DFT results

According to r2SCAN on HSE06 geometries, Se on O's site in monoclinic HfO2 [P21/c] (charge +3, spin 1/2, on the O site with 3 Hf at a mean 2.08 Å, about C1 symmetry, nucleus: O with 4 Hf at 2.12 to 2.39 Å, 3.14 Å from the atom with the most spin) (remark: this charge is never the stable one; in a test radical the isotropic part was over 25% off the all-electron value) has an isotropic ¹⁷O hyperfine coupling a of -8.38 MHz and an axial ¹⁷O hyperfine coupling b (A∥ = a + 2b) of -4.69 MHz.

At the PBEsol on HSE06 geometries level, a Sn substitutional on Zr in m-ZrO2 (charge -1, spin 1/2, about C1 symmetry, nucleus: O with 3 Zr at 2.12 to 2.21 Å, 2.53 Å from the atom with the most spin) (remark: this charge is never the stable one) shows an isotropic ¹⁷O hyperfine coupling a of -23.6 MHz, an axial ¹⁷O hyperfine coupling b (A∥ = a + 2b) of -4.96 MHz, a quadrupole coupling eQVzz/h of ¹⁷O of 0.65 MHz and a net spin on the atom (in its Voronoi cell) of 0.043 electrons.